Computed values

O-terminated TiN(111) (1 ML of O on the sites of the next N layer, with H on one third of the O atoms), O atom (in CH3O3S, which has no bond to the surface; bonded to S; accepting an H bond from O; one of 3 alike) of reacted MeSO3H (split into CH3O3S (with no bond to the surface) and H (on O)), 1.08 nm⁻² coverage by PBEsol ΔSCF on r2SCAN+rVV10 geometries (remark: not checked against measurements; an idealized termination; other products may be lower; the hole is probably overscreened in this small cell) => core-level O 1s binding-energy shift (relative to O bonded to S in gaseous MeSO3H, after adding the adsorbate-free surface's work function) -2.95 eV
amorphous InGaZnO4 of low density (5.24 g/cm³), O atom (of a hydroxyl; neighbours Zn at 1.97 Å (which has 4 O), In at 2.12 Å (4 O), In at 2.49 Å (6 O); H at 0.975 Å; 0.97 Å from the defect) at interstitial H (charge +1; as a hydroxyl; nearest metals Zn at 2.4 Å, In at 2.6 Å, In at 2.9 Å, In at 3.1 Å and Ga at 3.2 Å) by LAK ΔSCF on r2SCAN geometries (remark: a learned potential made the glass; without the cell's charged background, about 0.2 eV higher per unit of positive charge) => O 1s binding energy relative to the average for oxygen in the defect-free film 2.06 eV
amorphous ternary oxide containing indium and zinc in a mole ratio of 1 to 1, O atom (neighbours Zn at 2.00 Å (which has 3 O), Zn at 2.02 Å (5 O), In at 2.06 Å (5 O), In at 2.14 Å (5 O); 2.75 Å from the defect) at an O vacancy holding one H (charge +1; as H on metal; the missing O was bonded to 3 In and 1 Zn; nearest metals Zn at 1.9 Å, In at 2.2 Å, In at 2.6 Å, In at 2.7 Å and Zn at 2.7 Å) by LAK ΔSCF on r2SCAN geometries (remark: not checked against measurements; a learned potential made the glass; without the cell's charged background, about 0.2 eV higher per unit of positive charge) => O 1s binding energy relative to the average for oxygen in the defect-free film 0.31 eV
bare Cu(111), O atom (bonded to C, and to Cu of the surface) of intact adsorbed acetic acid, coverage 1.14 per nm² by RPBE ΔSCF on r2SCAN+rVV10 geometries (remark: not checked against measurements) => O 1s core-level shift (CLS) from O bound to C in gas-phase AcOH after conversion to the vacuum scale by adding the adsorbate-free surface's work function -1.41 eV
bare Si(100) p(2×2) surface with tilted dimers, O atom (bonded to C, and to Si of the surface) of intact adsorbed EtCOOH, 0.85 nm⁻² coverage by r2SCAN ΔSCF on r2SCAN+rVV10 geometries (remark: not checked against measurements) => core-level O 1s binding-energy shift (relative to O bonded to C in gaseous EtCOOH) -1.93 eV, initial-state part of the O 1s shift (relative to O bonded to C in gaseous EtCOOH) 0.93 eV, final-state (screening) part of the O 1s shift (relative to O bonded to C in gaseous EtCOOH) -2.86 eV
ZrO2(-111) (monoclinic, hydroxylated, bridging OH at 4.5 nm⁻²), O atom (bonded to H and C, and to Zr of the surface; donating an H bond to O) of intact adsorbed acetylacetone (enol), 0.75 nm⁻² coverage by r2SCAN ΔSCF on r2SCAN+rVV10 geometries (remark: not checked against measurements; at best metastable, as a reacted form is lower; a bond of the surface opens) => core-level O 1s binding-energy shift (relative to O bonded to H and C in gaseous Hacac) -1.00 eV, initial-state part of the O 1s shift (relative to O bonded to H and C in gaseous Hacac) 0.33 eV, final-state (screening) part of the O 1s shift (relative to O bonded to H and C in gaseous Hacac) -1.33 eV
amorphous ternary oxide containing indium and gallium in a mole ratio of 1 to 1, O atom (neighbours In at 2.08 Å (which has 5 O), In at 2.14 Å (6 O), In at 2.18 Å (6 O)), non-defective cell, melt-quench realization 1 by r2SCAN ΔSCF (remark: not checked against measurements; a learned potential made the glass) => O 1s binding energy relative to the average for oxygen in the defect-free film -0.88 eV
pristine Co(0001), O atom (bonded to C, and to 2 Co of the surface) of intact adsorbed acetic acid, 1.19 nm⁻² coverage by RPBE ΔSCF on r2SCAN+rVV10 geometries (remark: not checked against measurements) => O 1s core-level shift (CLS) from O bound to C in gas-phase AcOH after conversion to the vacuum scale by adding the adsorbate-free surface's work function -0.69 eV
orthorhombic HfO2(100) on amorphous SiO2, O atom (bonded to 1 O at 1.42 Å and 2 Hf at 2.03 to 2.16 Å; bonded to the added O; 0.1 Å into the orthorhombic HfO2 from the interface) at interstitial O (charge 0; 1.3 Å into the amorphous SiO2 from the interface) in a stack by PBEsol ΔSCF on HSE06 geometries (remark: atoms' shifts narrowly missed their lab check; one small model of the interface; a final state kept from drawing electrons into an empty level) => change in the same atom's O 1s binding energy on introducing the defect 1.50 eV, ΔEB^initial(O 1s) vs. the same atom without the defect 1.60 eV, final-state (screening) contribution to the O 1s binding energy shift relative to the same atom in the defect-free structure -0.10 eV
a-In–Ga–Zn–O with cation ratio In:Ga:Zn = 4:2:3, O atom (neighbours Ga at 1.93 Å (which has 4 O), Zn at 1.94 Å (3 O), Zn at 2.00 Å (4 O), Zn at 2.16 Å (4 O); 2.61 Å from the defect) at an O vacancy (charge +2; the missing O was bonded to 2 In and 2 Zn; nearest metals Zn at 2.3 Å, In at 2.5 Å, Zn at 2.6 Å, In at 3.1 Å and In at 3.3 Å) by LAK ΔSCF on r2SCAN geometries (remark: not checked against measurements; a learned potential made the glass; without the cell's charged background, about 0.2 eV higher per unit of positive charge) => O 1s binding energy relative to the average for oxygen in the defect-free film 0.61 eV
GaP, O_{P} defect, charge -1, atom: O with 3 Ga at 1.93 to 2.07 Å, part of the defect by r2SCAN ΔSCF (remark: such values missed their lab check) => ΔEB(O 1s) relative to O_P (q = +1) -1.28 eV, O 1s initial-state CLS vs. O_P (q = +1) -1.40 eV, final-state contribution to the O 1s core-level shift relative to O on the P site in charge state +1 0.12 eV
amorphous In-Ga-Zn oxide (In:Ga:Zn = 2:1:2), O atom (neighbours Zn at 1.97 Å (which has 3 O), Zn at 2.00 Å (4 O), Zn at 2.00 Å (5 O), In at 2.29 Å (5 O); 2.99 Å from the defect) at an O vacancy holding one H (charge +1; as H on metal; the missing O was bonded to 1 In, 1 Ga and 1 Zn; nearest metals Ga at 1.8 Å, Zn at 1.9 Å, In at 2.2 Å, In at 3.5 Å and Ga at 3.5 Å) by LAK ΔSCF on r2SCAN geometries (remark: not checked against measurements; a learned potential made the glass; without the cell's charged background, about 0.2 eV higher per unit of positive charge) => O 1s binding energy relative to the average for oxygen in the defect-free film -0.08 eV
amorphous ZrO2 on amorphous Al2O3, O atom (bonded to 3 Zr at 2.04 to 2.22 Å; 0.7 Å into the amorphous ZrO2 from the interface) in a stack by r2SCAN ΔSCF on HSE06 geometries (remark: atoms' shifts narrowly missed their lab check; one small model of the interface) => oxygen 1s binding energy minus its average over the interior of the amorphous ZrO2 layer -0.03 eV
β-Ga2O3(-201) capped with amorphous SiO2, O atom (bonded to 2 Si at 1.60 Å with an angle of 140°; 6.0 Å into the amorphous SiO2 from the interface) in a stack by r2SCAN ΔSCF on HSE06 geometries (remark: atoms' shifts narrowly missed their lab check; one small model of the interface; includes this model's interface dipole) => O 1s core-level shift (CLS) referenced to the mean binding energy within the β-phase Ga2O3 1.28 eV
pristine MgO(100), O atom (bonded to H and C, and to Mg of the surface; donating an H bond to O) of intact adsorbed EtOH, 0.71 nm⁻² coverage by PBEsol ΔSCF on r2SCAN+rVV10 geometries (remark: not checked against measurements) => core-level O 1s binding-energy shift (relative to O bonded to H and C in gaseous EtOH) -1.48 eV
amorphous ternary oxide containing gallium and zinc in a mole ratio of 1 to 5, O atom (neighbours Zn at 1.92 Å (which has 4 O), Zn at 1.95 Å (4 O), Zn at 1.96 Å (4 O), Zn at 2.10 Å (3 O); 2.55 Å from the defect) at interstitial H (charge -1; as H on metal; nearest metals Zn at 1.7 Å, Zn at 2.0 Å, Zn at 2.2 Å, Zn at 3.0 Å and Ga at 3.2 Å) by r2SCAN ΔSCF (remark: not checked against measurements; a learned potential made the glass; usually not the lowest form at this charge; without the cell's charged background, about 0.2 eV higher per unit of positive charge) => O 1s binding energy relative to the average for oxygen in the defect-free film -0.50 eV
a-In–Ga–Zn–O with cation ratio In:Ga:Zn = 1:3:6, O atom (of those within 4 Å) whose 1s level changes most at an O vacancy holding one H (charge -1; with two electrons trapped on metals) by r2SCAN ΔSCF (remark: not checked against measurements; a learned potential made the glass; without the cell's charged background, about 0.2 eV higher per unit of positive charge; some sites may ionize in a larger cell; some sites aren't minima in HSE06; some sites include a lasting rearrangement of the glass; most sites are probably less stable than at charge +1) => O 1s BE shift vs. the defect-free film's O mean (average of 12 sites) -0.43 eV, ΔBE(O 1s) relative to the O mean in the defect-free film (min of 12 sites) -1.07 eV, O 1s core-level binding energy shift relative to the O average in the defect-free film (maximum over 12 sites) 0.18 eV
amorphous ternary oxide containing indium and zinc in a mole ratio of 1 to 3, O atom (neighbours Zn at 1.91 Å (which has 3 O), Zn at 2.01 Å (4 O), Zn at 2.08 Å (4 O), Zn at 2.11 Å (4 O), Zn at 2.47 Å (5 O)), non-defective cell, melt-quench realization 3 by LAK ΔSCF on r2SCAN geometries (remark: not checked against measurements; a learned potential made the glass) => O 1s binding energy relative to the average for oxygen in the defect-free film -0.02 eV
HfO2 layer on the (001) surface of silicon, O atom (bonded to 4 Hf at 2.05 to 2.27 Å; 2.6 Å from the defect's centre; 4.4 Å into the amorphous HfO2 from the interface) at an O vacancy (charge 0; 4.2 Å into the amorphous HfO2 from the interface) in a stack by PBEsol ΔSCF on HSE06 geometries (remark: atoms' shifts narrowly missed their lab check; one small model of the interface) => O 1s core-electron binding energy shift (ΔCEBE), zeroed at the interior average of the amorphous HfO2 film without the defect 0.43 eV, O 1s ΔBE (initial-state part, ref. mean BE inside a-HfO2 without the defect) 0.45 eV, final-state term in ΔEB(O 1s), taking the interior mean of the defect-free amorphous HfO2 as zero -0.02 eV
HfO2/SiO2 dielectric stack on the (001) surface of Si0.75Ge0.25 constrained in plane to the Si lattice constant, O atom (bonded to 1 Si at 1.61 Å and 1 Hf at 2.01 Å with an angle of 141°; 0.1 Å into the amorphous SiO2 from the SiO2/HfO2 interface nearest the channel's lower face) in a stack by HSE06 ΔSCF (remark: atoms' shifts narrowly missed their lab check; one small model of the interface; the alloy is an ordered stand-in) => O 1s BE shift (vs. mean line inside the a-SiO2 on top of the channel) -1.34 eV
a-In–Ga–Zn–O with cation ratio In:Ga:Zn = 2:2:1, O atom (neighbours Zn at 1.91 Å (which has 4 O), In at 2.14 Å (6 O), In at 2.18 Å (5 O), In at 2.25 Å (6 O)), non-defective cell, melt-quench realization 1 by HSE06 ΔSCF on r2SCAN geometries (remark: not checked against measurements; a learned potential made the glass) => O 1s binding energy relative to the average for oxygen in the defect-free film -0.51 eV
amorphous ternary oxide containing gallium and zinc in a mole ratio of 2 to 1, O atom (of a hydroxyl; neighbours Ga at 1.92 Å (which has 4 O), Zn at 2.01 Å (4 O), Zn at 2.18 Å (4 O); H at 0.985 Å; 0.98 Å from the defect) at interstitial H (charge +1; as a hydroxyl; nearest metals Ga at 2.4 Å, Zn at 2.5 Å, Ga at 2.7 Å, Ga at 2.8 Å and Zn at 2.8 Å) by HSE06 ΔSCF on r2SCAN geometries (remark: a learned potential made the glass; without the cell's charged background, about 0.2 eV higher per unit of positive charge) => O 1s binding energy relative to the average for oxygen in the defect-free film 1.80 eV
rutile GeO2 [P42/mnm], Ta on Ge's site, charge +1, atom: O with 2 Ge at 1.89 Å and 1 Ta at 1.97 Å, 2.0 Å from the defect by HSE06 ΔSCF on r2SCAN geometries (remark: such values missed their lab check) => O 1s core-electron binding energy shift (ΔCEBE) relative to the pristine lattice 0.57 eV
amorphous Al2O3 film with W(110) top and bottom electrodes and 6.2 × 10¹⁴ cm⁻² of extra oxygen, O atom (bonded to 2 Al at 1.84 to 1.85 Å and 1 W at 2.17 Å; 3.1 Å from the defect's centre; 2.2 Å into the amorphous Al2O3 from the electrode's outer plane) at Al on W's site (in the electrode's outer plane) in a stack by PBEsol ΔSCF on r2SCAN geometries (remark: atoms' shifts narrowly missed their lab check; one small model of the interface; the stack has a lower, rebuilt form; includes a wider rearrangement of the stack) => change in the same atom's O 1s binding energy on introducing the defect -0.27 eV, ΔEB^initial(O 1s) vs. the same atom without the defect -1.04 eV, final-state (screening) contribution to the O 1s binding energy shift relative to the same atom in the defect-free structure 0.77 eV
amorphous In-Ga-Zn oxide (In:Ga:Zn = 5:1:6), O atom (of a hydroxyl; neighbours In at 2.23 Å (which has 6 O), Zn at 2.29 Å (4 O), In at 2.34 Å (6 O); H at 0.981 Å; 0.98 Å from the defect) at interstitial H (charge -1; as a hydroxyl; nearest metals In at 2.6 Å, In at 2.7 Å, In at 2.7 Å, Zn at 2.8 Å and Ga at 2.9 Å) by r2SCAN ΔSCF (remark: a learned potential made the glass; metals trap two of the electrons, and in HSE06 such forms are almost never as stable as charge +1; includes a lasting rearrangement of the glass; without the cell's charged background, about 0.2 eV higher per unit of positive charge) => O 1s binding energy relative to the average for oxygen in the defect-free film 1.23 eV
SiO2 on Si(001) under 1.5% biaxial tension, O atom (bonded to 2 Si at 1.65 to 1.66 Å with an angle of 142°; 0.3 Å into the Si from the interface) in a stack by HSE06 ΔSCF (remark: atoms' shifts narrowly missed their lab check; one small model of the interface; includes this model's interface dipole) => oxygen 1s binding energy minus its average over the interior of the amorphous SiO2 layer -1.37 eV
hydroxylated (0001) slab of hexagonal La2O3 (OH coverage: 10.0 nm⁻²), surface O atom (bonded to 3 La, and to Hf of the adsorbate; 0.9 Å below the adsorbate-free surface's top heavy atom) beside the adsorbed product of the step O-H* + HfCl4 → O-HfCl3* + HCl, 0.83 nm⁻² coverage by PBEsol ΔSCF on r2SCAN+rVV10 geometries (remark: its lab check passed, but had no case like this; one of several forms of this termination; the surface is metastable, as it has a lower form; the substrate's O line converged slowly; the product may have lower forms; a little less sure, as it converged slowly) => binding energy offset of the oxygen 1s photoemission peak from the substrate's own peak 0.92 eV
amorphous ternary oxide containing indium and gallium in a mole ratio of 3 to 1, O atom (neighbours Ga at 2.01 Å (which has 5 O), In at 2.18 Å (6 O), In at 2.18 Å (5 O), In at 2.19 Å (6 O); 3.07 Å from the defect) at an O vacancy (charge +2; the missing O was bonded to 3 In and 1 Ga; nearest metals Ga at 1.9 Å, In at 2.3 Å, In at 2.5 Å, In at 2.5 Å and In at 3.4 Å) by LAK ΔSCF on r2SCAN geometries (remark: not checked against measurements; a learned potential made the glass; includes a lasting rearrangement of the glass; without the cell's charged background, about 0.2 eV higher per unit of positive charge) => O 1s binding energy relative to the average for oxygen in the defect-free film 0.14 eV
amorphous Al2O3 on amorphous InGaZnO4, O atom (bonded to 1 Ga at 1.85 Å and 2 Zn at 1.90 to 1.95 Å; 4.6 Å from the defect's centre; 1.7 Å into the amorphous InGaZnO4 from the interface) at an O vacancy with added N (charge -1; 2.5 Å into the amorphous InGaZnO4 from the interface) in a stack by r2SCAN ΔSCF on HSE06 geometries (remark: atoms' shifts narrowly missed their lab check; one small model of the interface; includes a wider rearrangement of the stack) => change in the same atom's O 1s binding energy on introducing the defect -0.32 eV
Al2O3 on Ge(001), O atom (bonded to 3 Al at 1.77 to 1.83 Å; 2.3 Å into the amorphous Al2O3 from the interface) in a stack by PBEsol ΔSCF on HSE06 geometries (remark: atoms' shifts narrowly missed their lab check; one small model of the interface) => oxygen 1s binding energy minus its average over the interior of the amorphous Al2O3 layer -0.25 eV, initial-state O 1s core-level shift with respect to the average line position inside the a-Al2O3 -0.31 eV, total minus initial-state O 1s core-level shift (both relative to the mean line inside the amorphous Al2O3) 0.06 eV
bare RuAl(110), O atom (in C4H10AlO; bonded to C and Al, and to Al of the surface) of reacted AlMe2(OiPr) (split into C4H10AlO (on Al and Ru) and CH3 (on Ru)), coverage 1.00 per nm² by PBEsol ΔSCF on r2SCAN+rVV10 geometries (remark: not checked against measurements; other products may be lower) => core-level O 1s binding-energy shift (relative to O bonded to C and Al in gaseous AlMe2(OiPr), after adding the adsorbate-free surface's work function) -0.49 eV
a-In–Ga–Zn–O with cation ratio In:Ga:Zn = 3:1:2, O atom (neighbours Zn at 1.88 Å (which has 4 O), Zn at 2.14 Å (4 O), In at 2.16 Å (6 O), In at 2.23 Å (5 O); 2.4 Å from the defect) at interstitial H (charge -1; as H on metal; nearest metals Zn at 1.8 Å, In at 1.9 Å, In at 2.8 Å, Zn at 3.1 Å and Ga at 3.3 Å) by LAK ΔSCF on r2SCAN geometries (remark: not checked against measurements; a learned potential made the glass; usually not the lowest form at this charge; without the cell's charged background, about 0.2 eV higher per unit of positive charge) => O 1s binding energy relative to the average for oxygen in the defect-free film -0.27 eV